Computed values

## SiO₂(101) (α-cristobalite, 4.9 single silanols/nm²), band of the O-H stretch of weakly hydrogen-bonded OH bonded to Si (the higher in wavenumber of 2 such; 2 modes per cell) at the reacting site after the step O-SiMe3* + AlCl3 → O-AlCl2* + SiMe3Cl (earlier: SiMe3(NMe2) binds at O-H and loses NMe2 as HNMe2), in-plane cell area of 1.6 nm²
r²SCAN+rVV10 results
remark: such values missed their lab check in r2SCAN+rVV10; the product may have lower forms
lower end of the band's harmonic frequency range: 3739 cm⁻¹
harmonic wavenumber of the highest mode in the band: 3763 cm⁻¹

## amorphous InGaZnO₄ slab bearing 6.9 OH per square nanometer of surface, band of the antisymmetric C-H stretch of CH3 bonded to C (mixed with the antisymmetric C-H stretch of CH2 bonded to C and Zn; 3 modes per cell) at the reacting site before the step O-H* + O-ZnEt* → (O)2Zn* + C2H6 (earlier: ZnEt2 binds at O-H and loses Et as C2H6), in-plane cell area of 1.2 nm²
r²SCAN+rVV10 results
remark: such values missed their lab check in r2SCAN+rVV10; one small patch, and a learned potential made the glass
lower end of the band's harmonic frequency range: 3053 cm⁻¹
harmonic wavenumber of the highest mode in the band: 3076 cm⁻¹
harmonic vibrational frequency for an electric field normal to the surface: 3053 cm⁻¹
harmonic IR band position for light polarized parallel to the surface: 3075 cm⁻¹

## (0001) surface of β-Si₃N₄ bearing 6.0 NH₂ and 6.0 NH per square nanometer, band of the O-C stretch of CH3 bonded to O (2 modes per cell) at the reacting site after the step N-H* + Si(nPr)(OMe)3 → N-Si(nPr)(OMe)2* + MeOH, in-plane cell area of 1.5 nm²
r²SCAN+rVV10 results
remark: such values missed their lab check in r2SCAN+rVV10; the product may have lower forms
lower end of the band's harmonic frequency range: 1089 cm⁻¹
harmonic wavenumber of the highest mode in the band: 1096 cm⁻¹

## uncovered (111) face of iridium, band of the antisymmetric Ir-N stretch of NH2 bonded to two Ir (2 modes per cell) at the reacting site after the step N2H4 → NH2* + NH2* (N2H4 dissociates at its N-N bond), in-plane cell area of 1.0 nm²
r²SCAN+rVV10 results
remark: such values missed their lab check in r2SCAN+rVV10; the product may have lower forms
lower end of the band's harmonic frequency range: 386 cm⁻¹
harmonic wavenumber of the highest mode in the band: 398 cm⁻¹

## Si0.5Ge0.5(100), with OH on each dimer's Si and H on its Ge, on alternate sides of the row, band of the O-H stretch of OH bonded to Si (3 modes per cell) at the reacting site before the step O-H* + SiMe3(NMe2) → O-SiMe3* + HNMe2, 1.2 nm² cell
r²SCAN+rVV10 results
remark: one random arrangement of the alloy
lower end of the band's harmonic frequency range: 3798 cm⁻¹
harmonic wavenumber of the highest mode in the band: 3805 cm⁻¹

## uncovered (110) face of molybdenum, band of the bend of CH bonded to two C and Ru (mixed with the bend of CH bonded to two C and two Mo; the 6th highest in wavenumber of 6 such; 4 modes per cell) at the reacting site after the step RuCp2 → Ru(C5H5)* + C5H5*, in-plane cell area of 1.1 nm²
r²SCAN+rVV10 results
remark: such values missed their lab check in r2SCAN+rVV10; the product may have lower forms
lower end of the band's harmonic frequency range: 779 cm⁻¹
harmonic wavenumber of the highest mode in the band: 802 cm⁻¹

## uncovered (111) face of aluminum, band of the antisymmetric deformation of CH3 bonded to Si (6 modes per cell) at the reacting site after the step SiMe3(NMe2) → SiMe3* + NMe2*, in-plane cell area of 1.1 nm²
r²SCAN+rVV10 results
remark: such values missed their lab check in r2SCAN+rVV10; the product may have lower forms
lower end of the band's harmonic frequency range: 1423 cm⁻¹
harmonic wavenumber of the highest mode in the band: 1449 cm⁻¹

## bare m-HfO₂(1̄11), band of the rock of CH3 bonded to Si (the highest in wavenumber of 3 such; 3 modes per cell) at the reacting site after the step SiMe3Cl → SiMe3* + Cl*, in-plane cell area of 1.3 nm²
r²SCAN+rVV10 results
remark: such values missed their lab check in r2SCAN+rVV10; the product may have lower forms
lower end of the band's harmonic frequency range: 827 cm⁻¹
harmonic wavenumber of the highest mode in the band: 859 cm⁻¹
harmonic vibrational frequency for an electric field normal to the surface: 849 cm⁻¹
harmonic IR band position for light polarized parallel to the surface: 855 cm⁻¹

## clean AlAs(110), band of the C-C stretch of CH3 bonded to C (mixed with the rock of CH3 bonded to C; the higher in wavenumber of 2 such; 2 modes per cell) at the reacting site after the step AsH2C(CH3)3(g) → AsHC(CH3)3* + H* (at two bonded surface atoms (bare Al and bare As)), 1.4 nm² cell
r²SCAN+rVV10 results
remark: the product may have lower forms
lower end of the band's harmonic frequency range: 1226 cm⁻¹
harmonic wavenumber of the highest mode in the band: 1236 cm⁻¹

## uncovered (0001) face of ruthenium, band of the in-plane vibration of H bonded to three Ru (2 modes per cell) at the reacting site after the step RuCp2 → C10H9Ru* + H* (RuCp2 dissociates at a C-H bond of a ring), in-plane cell area of 1.0 nm²
r²SCAN+rVV10 results
remark: such values missed their lab check in r2SCAN+rVV10; the product may have lower forms
lower end of the band's harmonic frequency range: 814 cm⁻¹
harmonic wavenumber of the highest mode in the band: 821 cm⁻¹

## hydroxylated α-Al₂O₃(0001) slab bearing 15.3 bridging OH per square nanometer of surface, band of the antisymmetric deformation of CH3 bonded to Al (4 modes per cell) at the reacting site after the step O-SiMe3* + AlMe3 → O-AlMe2* + SiMe4 (earlier: SiMe3(NMe2) binds at O-H and loses NMe2 as HNMe2), in-plane cell area of 1.4 nm²
r²SCAN+rVV10 results
remark: such values missed their lab check in r2SCAN+rVV10; the product may have lower forms
lower end of the band's harmonic frequency range: 1455 cm⁻¹
harmonic wavenumber of the highest mode in the band: 1471 cm⁻¹

## NH₂/H-terminated AlN(101̄0) (one NH₂ on each surface Al, one H on each surface N), band of the antisymmetric N-C stretch of CH3 bonded to N (the higher in wavenumber of 2 such; 2 modes per cell) at the reacting site after the step N-H* + Hf(NMe2)4 → N-Hf(NMe2)3* + HNMe2, in-plane cell area of 0.9 nm²
r²SCAN+rVV10 results
remark: noisy force constants; the product may have lower forms
lower end of the band's harmonic frequency range: 1164 cm⁻¹
harmonic wavenumber of the highest mode in the band: 1179 cm⁻¹
harmonic vibrational frequency for an electric field normal to the surface: 1164 cm⁻¹
harmonic IR band position for light polarized parallel to the surface: 1172 cm⁻¹

## otherwise H-saturated Si(110) surface, band of the antisymmetric deformation of SiH3 bonded to Si (mixed with the antisymmetric deformation of SiH3 bonded to Ge; 2 modes per cell) at the reacting site after the step Si2H6(g) → SiH3* + SiH3* (at two bonded surface atoms (bare Si and bare Ge)), in-plane cell area of 1.3 nm²
r²SCAN+rVV10 results
remark: the product may have lower forms
lower end of the band's harmonic frequency range: 928 cm⁻¹
harmonic wavenumber of the highest mode in the band: 946 cm⁻¹

## H-terminated 4H-SiC(0001) (one H per surface Si atom), band of the antisymmetric C-H stretch of CH3 bonded to N (the 3rd highest in wavenumber of 3 such; 6 modes per cell) at the reacting site after the step Si-H* + Hf(NMe2)4 → Si-Hf(NMe2)3* + HNMe2, in-plane cell area of 1.0 nm²
r²SCAN+rVV10 results
remark: the product may have lower forms
lower end of the band's harmonic frequency range: 2983 cm⁻¹
harmonic wavenumber of the highest mode in the band: 2992 cm⁻¹

## bare (010) facet of β-phase Ga₂O₃, band of the antisymmetric C-H stretch of CH3 bonded to Si (4 modes per cell) at the reacting site after the step SiMe3(NMe2) → SiMe3* + NMe2*, in-plane cell area of 1.4 nm²
r²SCAN+rVV10 results
remark: such values missed their lab check in r2SCAN+rVV10; the product may have lower forms
lower end of the band's harmonic frequency range: 3075 cm⁻¹
harmonic wavenumber of the highest mode in the band: 3088 cm⁻¹
harmonic vibrational frequency for an electric field normal to the surface: 3083 cm⁻¹
harmonic IR band position for light polarized parallel to the surface: 3078 cm⁻¹

## bare Rh(111), band of the C-H stretch of CH3 bonded to N (the lower in wavenumber of 2 such; 2 modes per cell) at the reacting site before the step NMe2* + H* → HNMe2 (earlier: HNMe2 dissociates at a bond to H), 1.0 nm² cell
r²SCAN+rVV10 results
remark: such values missed their lab check in r2SCAN+rVV10
lower end of the band's harmonic frequency range: 2829 cm⁻¹
harmonic wavenumber of the highest mode in the band: 2841 cm⁻¹